Calculated properties

BiCoO₂S [Pmm2], under 3 GPa
functional: rev-vdW-DF2
largest spin moment on one atom: 1.663 μB

CdZnGe₂O₆ [R3]
functional: MACE-MPA-0 (machine-learned potential)
volume: 11.1 Å³/atom